With DFT-r2SCAN, we obtain for a freestanding 0.66 nm (100) film of TaN (Fm3̄m) (3-layer slab at 300 K, current in the [001] direction) (remark: not checked against measurements) a ballistic conductance per width of 14.3 G₀/nm, a ballistic conductance per cross-sectional area of 1.68 ×10¹⁵ S/m², a ratio to the bulk's ballistic conductance per area of 1.13 and a ratio to the bulk's conductivity (at the same constant relaxation time) of 0.775.
With DFT-r2SCAN, we obtain for an In atom (bonded to 6 O; 3.90 Å from the defect) at an O vacancy with one H 2.4 Å away (charge -1; as H on metal; the missing O was bonded to 1 In and 2 Ga; the metals nearest to the vacant site are Ga at 1.3 Å, In at 1.9 Å, Ga at 2.2 Å, Ga at 3.6 Å and In at 3.6 Å) in amorphous In-Ga-O with In:Ga = 1:1 (remark: not checked against measurements; a learned potential made the glass; metals trap two of the electrons, and in HSE06 such forms are almost never as stable as charge +1; without the cell's charged background, about 0.2 eV higher per unit of positive charge; with the core hole its sign may differ) an initial-state In 1s binding-energy shift (relative to its element's mean in the defect-free film) of -0.11 eV and an initial-state In 1s binding-energy shift (relative to the same atom without the defect) of 0.07 eV.
Calculations on the reaction NH₃* + O* → NH₂* + OH* on the Al/Ru-terminated RuAl(110) surface with harmonic transition-state theory on RPBE//rev-vdW-DF2 (remark: the barrier may be too low, as DFT didn't follow the whole path) yield a log10 of the forward rate constant in s⁻¹ (200 °C, per site at unit coverages) of 0.8, a log10 of the forward rate constant in s⁻¹ (300 °C, per site at unit coverages) of 2.8, a log10 of the forward rate constant in s⁻¹ (400 °C, per site at unit coverages) of 4.1 and a log10 of the backward rate constant in s⁻¹ (300 °C, per site at unit coverages) of 7.2.
Calculations on Mg on the C site (MgC) in 3C-SiC (F4̄3m) (defect charge +1, 1 unpaired spin, Mg shifted off its lattice site, akin to an interstitial-vacancy complex, no phonon scattering by electrons or holes, 1E20 defects/cc) with HSE06 (partly with r²SCAN force constants) + T-matrix and Boltzmann transport (remark: the same calculation in r2SCAN missed its lab check on dopants that give free carriers; the defect's scattering is probably a little low; leaves out scattering by the defect's spin or reorientation; rough, as its electronic state depends on the k-points) yield a mean phonon-defect scattering rate from the force-constant change alone (2 THz) of 1.7 ns⁻¹, a mean phonon-defect scattering rate from the force-constant change alone (3 THz) of 31 ns⁻¹, a mean phonon-defect scattering rate from the force-constant change alone (4 THz) of 210 ns⁻¹, a mean phonon-defect scattering rate from the force-constant change alone (6 THz) of 240 ns⁻¹, a mean phonon-defect scattering rate from the force-constant change alone (8 THz) of 200 ns⁻¹ and a mean phonon-defect scattering rate from the force-constant change alone (12 THz) of 180 ns⁻¹.
With HSE06 on r²SCAN geometries, we obtain for a Zn atom (bonded to 4 O; 3.26 Å from the defect) at an O vacancy holding one H (charge -1; as H on metal; the missing O was bonded to 1 Ga and 3 Zn; nearest metals Ga at 1.7 Å, Zn at 1.8 Å, Zn at 2.3 Å, Zn at 2.6 Å and Zn at 3.1 Å) in amorphous Ga-Zn-O with Ga:Zn = 1:5 (remark: such values missed their lab check; a learned potential made the glass; it may ionize in a larger cell; metals trap two of the electrons, and in HSE06 such forms are almost never as stable as charge +1) a quadrupole coupling C_Q of ⁶⁷Zn of 20.4 MHz.
With rev-vdW-DF2, we obtain for an ordered monolayer of the amine C4H11N (R-NH2 → RNH2*, R = butyl) on clean Nb(110) (molecular coverage 3.72 nm⁻², 2 per periodic cell) a number of gauche bonds in the tails of 0 per cell, a mean number of bonds to the surface of 1 per molecule and a mean bond length from the molecule's N to the surface's Nb of 2.37 Å.
Calculations on the reaction Sb(CH3)3(g) → Sb(CH3)2* + CH3* (dissociative adsorption) at the two atoms of one dimer (bare Si and bare Si) on otherwise H-covered Si(001)-2×1 (2.36 nm² cell) with transition-state theory on HSE06-D3(BJ)//r²SCAN+rVV10 (remark: r2SCAN+rVV10 missed its lab check on barriers) yield a log10 of the rate constant of crossing the barrier in s⁻¹ (from the adsorbed state, 1000 °C) of 6.7.
With PBEsol on HSE06 geometries, we obtain for Hf on the Al site paired with Hf on the Al site (HfAl–HfAl) in AlN (charge +1, spin 1/2, about Cs symmetry, nucleus: Al with 4 N at 1.88 to 1.89 Å, 3.19 Å from the atom with the most spin, mean of 2 alike) a quadrupole coupling eQVzz/h of ²⁷Al of 2.58 MHz and a net spin on the atom (in its Voronoi cell) of 0.005 electrons.
Calculations on the reaction Ga(dmae)3* → Ga vacancy + Ga(dmae)3(g) (dmae = 2-dimethylaminoethoxide) at a top Ga atom (originally bonded to 3 F and 2 O) on fluorinated (010)-oriented beta-phase Ga₂O₃, fluorine areal density 11.6×10¹⁴ cm⁻² (surface area of 1.37 nm² per cell) with rev-vdW-DF2//r²SCAN+rVV10 (remark: not checked against measurements; a state may be metastable; crowded by its periodic images; the surface is metastable, as it has a lower form) yield a desorption energy of the etch product of 5.56 eV.
With optB88-vdW//rev-vdW-DF2, we obtain for SiH₃Cl adsorbed on the CH₂CHCH₂-precovered (1.7 nm⁻²), Ni/Si-terminated NiSi(111) surface (in-plane cell area 1.16 nm²) (remark: the same calculation in rev-vdW-DF2 missed its lab check on clean surfaces) an adsorption energy (negative if bound) of -0.44 eV.
Calculations on the step in which adsorbed CHCHCC(O)CH₂CH₂CC and adsorbed O react to give adsorbed CCHCC(O)CH₂CH₂CC and adsorbed OH on Ir(100) with rev-vdW-DF2 (remark: this method missed its lab check) yield an activation barrier from the separately adsorbed reactants of 0.94 eV.
Calculations on P on Ge's site next to Sn on Ge's site in diamond-cubic Ge (Fd-3m) (at the measured lattice, charge +1, C3v symmetry, atom: the defect's P, with 3 Ge and 1 Sn as neighbours) with DFT-r2SCAN yield an on-site force constant (stiffest axis, with all other atoms held) of 11.4 eV/Å², an on-site force constant (middle axis, with all other atoms held) of 11.0 eV/Å² and an on-site force constant (softest axis, with all other atoms held) of 11.0 eV/Å².